- Zn2SnO4 (P4122) with Mo on 6.25% of the Zn sites (1.5×10²¹ cm⁻³), periodic array of neutral dopants, site beside 6 O, at the undoped r2SCAN lattice, no spin-orbit coupling: r2SCAN (remark: not checked against measurements) theoretical mean energy of the majority-spin Mo d level in the gap (above the valence band edge) 1.89 eV, theoretical bottom of the majority-spin Mo d level in the gap (above the valence band edge) 1.69 eV, theoretical top of the majority-spin Mo d level in the gap (above the valence band edge) 2.04 eV, filling of the majority-spin Mo d level in the gap 100 %, share on Mo of the majority-spin Mo d level in the gap 78 %